GaAs (gallium(III) arsenide) [F-43m, no. 216], zirconium on a gallium site at an antiphase domain boundary lying on (110), after in-plane rigid-body translation from the ideal configuration, in the +1 charge state
functional: PBEsol on rescaled r2SCAN geometries (VASP)
remark: not checked against measurements
segregation energy at the site closest to the fault plane (negative = bound): 0.317 eV
segregation energy at the lowest-energy site near the fault (negative = bound): -0.067 eV

ZnO [P63mc], Sb on O's site at the prismatic stacking fault on (11-20), with a shift of 1/2[1-101], charge -1
functional: r²SCAN
remark: not checked against measurements
segregation energy at the site closest to the fault plane (negative = bound): -0.838 eV

Ru (ruthenium metal) [P63/mmc, no. 194], In substituting for Ru at the I1 intrinsic stacking fault on (0001)
functional: RPBE on r2SCAN geometries
remark: not checked against measurements; the reference site may not be converged
segregation energy at the site closest to the fault plane (negative = bound): -0.518 eV

InP [F-43m], Se on P's site at the coherent twin boundary on (111), a rotation twin, charge +1
functional: PBEsol on rescaled r2SCAN geometries (VASP)
remark: not checked against measurements; uncertain by about 0.005 eV from the potential step across the fault
dopant segregation energy at the site closest to the fault plane, taken from the side of the polar fault with the lower dopant energy, negative values meaning segregation is favored: -0.009 eV

Ag (elemental silver) [Fm-3m, no. 225], Ti_Ag at the (111) intrinsic stacking fault
functional: r²SCAN
remark: not checked against measurements
segregation energy at the site closest to the fault plane (negative = bound): 0.050 eV
segregation energy at the lowest-energy site near the fault (negative = bound): 0.005 eV

InAs (indium(III) arsenide) [F-43m, no. 216], interstitial hydrogen at an intrinsic stacking fault on the (111) plane, charge state +1
functional: r2SCAN (VASP)
remark: not checked against measurements; uncertain by about 0.005 eV from the potential step across the fault
minimum segregation energy over sites in the planar fault, for the side of the polar fault on which the defect has the lower energy, negative if bound to the fault: -0.038 eV

RuAl [Pm-3m], V on Al's site at the top of the slip by [001] on (110)
functional: RPBE on r2SCAN geometries
remark: not checked against measurements; the reference site may not be converged; the straight path's top, though a path that relaxes sideways is lower
segregation energy at the site closest to the fault plane (negative = bound): 0.446 eV
segregation energy at the lowest-energy site near the fault (negative = bound): -0.001 eV

one Ga atom filling a single Si vacancy in the uppermost plane of the Co/Si-terminated CoSi (100) facet
functional: BEEF-vdW on rescaled rev-vdW-DF2 geometries
remark: the same calculation in rev-vdW-DF2 missed its lab check on pure metals
seg. energy (ref. like site at depth 4.4 Å, negative favors this site): -0.53 eV

Au [Fm-3m], Se on Au's site at the intrinsic stacking fault on (111)
functional: RPBE on rescaled r2SCAN geometries (VASP)
remark: not checked against measurements
segregation energy at the site closest to the fault plane (negative = bound): -0.082 eV

Mo (molybdenum) [Im-3m, no. 229], Os solute atom at an Mo lattice site, coherent TB on (112),
functional: r²SCAN
remark: not checked against measurements
segregation energy at the site closest to the fault plane (negative = bound): -0.387 eV
segregation energy at the lowest-energy site near the fault (negative = bound): -0.396 eV

Cu (copper) [Fm-3m, no. 225], Re solute atom at an Cu lattice site, coherent TB on (111),
functional: r²SCAN
remark: not checked against measurements
segregation energy at the site closest to the fault plane (negative = bound): 0.070 eV
segregation energy at the lowest-energy site near the fault (negative = bound): -0.017 eV

Al3Sc [Pm-3m], Pd on Al's site at the antiphase boundary on (111), with a shift of 1/2[1-10]
functional: r2SCAN (VASP)
remark: not checked against measurements
segregation energy at the site closest to the fault plane (negative = bound): 0.230 eV
segregation energy at the lowest-energy site near the fault (negative = bound): 0.099 eV
change in the fault energy per 1% of sites (of the Al sites, estimated for a dilute random solution): 11.9 mJ/m²

SiC (silicon carbide) [F-43m, no. 216], As substituting for C at an extrinsic stacking fault (ESF) on (111), charge state +1
functional: r²SCAN
remark: not checked against measurements
dopant segregation energy at the site closest to the fault plane, taken from the side of the polar fault with the lower dopant energy, negative values meaning segregation is favored: 0.077 eV
dopant segregation energy at the most favorable site near the fault, taken from the side of the polar fault with the lower dopant energy, negative values meaning segregation is favored: 0.015 eV

AlSb [F-43m], B on Al's site at the intrinsic stacking fault on (111), charge 0
functional: PBEsol on rescaled r2SCAN geometries (VASP)
remark: not checked against measurements
segregation energy at the site closest to the fault plane (negative = bound): 0.026 eV
segregation energy at the lowest-energy site near the fault (negative = bound): -0.008 eV

TaSi2 (tantalum disilicide) [P6222, no. 180], substitutional Ge on the Ta site at a stacking fault on the (0001) plane, 1/6[2-1-10] translation across the fault plane
functional: RPBE on r2SCAN geometries
remark: not checked against measurements; a lower structure may be missing
segregation energy at the site closest to the fault plane (negative = bound): -0.132 eV

GaN [P63mc], interstitial Cu at the I1 stacking fault on (0001), charge +1
functional: r²SCAN
remark: not checked against measurements
minimum segregation energy over sites in the planar fault, for the side of the polar fault on which the defect has the lower energy, negative if bound to the fault: -0.090 eV

RhAl (rhodium aluminide) [Pm-3m, no. 221], silicon on a rhodium site at an antiphase domain boundary lying on (110), fault vector 1/2[1-11], slid laterally off the ideal configuration
functional: r²SCAN
remark: not checked against measurements
segregation energy at the site closest to the fault plane (negative = bound): -1.500 eV

Ir (iridium) [Fm-3m, no. 225], Be_Ir at the (111) intrinsic stacking fault
functional: PBEsol on r2SCAN geometries
remark: not checked against measurements
segregation energy at the site closest to the fault plane (negative = bound): -0.328 eV

AlN [F-43m], In on Al's site at the intrinsic stacking fault on (111), charge 0
functional: HSE06 on r2SCAN geometries (VASP)
remark: not checked against measurements
segregation energy at the site closest to the fault plane (negative = bound): 0.149 eV
segregation energy at the lowest-energy site near the fault (negative = bound): -0.004 eV

CdS (cadmium(II) sulfide) [P63mc, no. 186], substitutional Cu solute on the Cd site at the (0001) deformation fault (I2), charge state -1
functional: HSE06 on r2SCAN geometries
remark: not checked against measurements
dopant segregation energy at the site closest to the fault plane, taken from the side of the polar fault with the lower dopant energy, negative values meaning segregation is favored: 0.025 eV
dopant segregation energy at the most favorable site near the fault, taken from the side of the polar fault with the lower dopant energy, negative values meaning segregation is favored: 0.002 eV

CdTe (cadmium telluride) [F-43m, no. 216], Co_Cd at the (111) intrinsic stacking fault, charge state 0
functional: PBEsol on r2SCAN geometries
remark: not checked against measurements
segregation energy at the site closest to the fault plane (negative = bound): 0.031 eV
segregation energy at the lowest-energy site near the fault (negative = bound): 0.004 eV

ZnSe (zinc(II) selenide) [F-43m, no. 216], interstitial helium at an intrinsic stacking fault on the (111) plane, charge state 0
functional: r²SCAN
remark: not checked against measurements
E_seg at the most favorable fault site, negative for attraction to the fault: -0.140 eV

TiN [Fm-3m], Sc on Ti's site at the coherent twin boundary through the cations on (111)
functional: PBEsol on r2SCAN geometries
remark: not checked against measurements
segregation energy at the site closest to the fault plane (negative = bound): 0.118 eV
segregation energy at the lowest-energy site near the fault (negative = bound): -0.044 eV

Ti (titanium) [P63/mmc, no. 194], substitutional Si solute on the Ti site at the (0001) deformation fault (I2)
functional: PBEsol on r2SCAN geometries
remark: not checked against measurements
segregation energy at the site closest to the fault plane (negative = bound): -0.291 eV

Al (aluminum) [Fm-3m, no. 225], Rh_Al at the (111) intrinsic stacking fault
functional: PBEsol on rescaled r2SCAN geometries (VASP)
remark: not checked against measurements; the reference site may not be converged
segregation energy at the site closest to the fault plane (negative = bound): 0.094 eV
segregation energy at the lowest-energy site near the fault (negative = bound): -0.070 eV

substitutional Ti on the Ni site 0.7 Å below the Ni-terminated δ-Ni2Si(100) surface, lattice parameters b < a < c
functional: rev-vdW-DF2
remark: this method missed its lab check on pure metals; a host atom moved far off its site
seg. energy (ref. like site at depth 3.8 Å, negative favors this site): -0.03 eV

GaSb [F-43m], interstitial He at the intrinsic stacking fault on (111), charge 0
functional: HSE06 on r2SCAN geometries
remark: not checked against measurements
E_seg at the most favorable fault site, negative for attraction to the fault: -0.130 eV

Si [Fd-3m], Sc on Si's site at the coherent twin boundary on (111), charge -1
functional: HSE06 on r2SCAN geometries (VASP)
remark: not checked against measurements; a lower structure may be missing
segregation energy at the site closest to the fault plane (negative = bound): -0.043 eV
segregation energy at the lowest-energy site near the fault (negative = bound): -0.041 eV

W (tungsten) [Im-3m, no. 229], antimony on the tungsten sublattice at the γ_us configuration for (112) slip by 1/2[11-1]
functional: r²SCAN
remark: not checked against measurements
segregation energy at the site closest to the fault plane (negative = bound): -1.377 eV

F in place of one Ti atom in the top plane of the Si/Ti-terminated C54-TiSi2(131) surface, indexed with a < b < c, F off-site after relaxation
functional: RPBE on rescaled rev-vdW-DF2 geometries
remark: the same calculation in rev-vdW-DF2 missed its lab check on pure metals; metastable, as the impurity lies lower away from the site; reference state: a host atom moved far off its site
seg. energy (ref. like site at depth 4.6 Å, negative favors this site): -3.61 eV

Si occupying a single Zr vacancy 1.1 Å below the ZrSi2(021) surface with Si termination, axes c < a < b
functional: RPBE on rescaled rev-vdW-DF2 geometries
remark: the same calculation in rev-vdW-DF2 missed its lab check on pure metals; reference state: metastable, as a structure with a displaced host atom lies lower
seg. energy (ref. like site at depth 4.6 Å, negative favors this site): -1.22 eV

Ge (germanium) [Fd-3m, no. 227], Te substituting for Ge at an extrinsic stacking fault (ESF) on (111), charge state 0
functional: r2SCAN (VASP)
remark: not checked against measurements; the reference site may not be converged; a lower structure may be missing
segregation energy at the site closest to the fault plane (negative = bound): -0.239 eV
segregation energy at the lowest-energy site near the fault (negative = bound): -0.240 eV
change in fault energy per 1% of sites, estimated for a dilute random solid solution: -16.3 mJ/m²